WMo2Cr in F-43m (-2.25% biaxial strain in the (001) plane, other dimensions held) was studied in PBEsol, where its calculated energy gap equals 0.00 eV.
orthorhombic Ag₂TiS₃ in Cmc2₁, orthorhombic was studied in PBEsol, where its calculated energy gap equals 0.44 eV.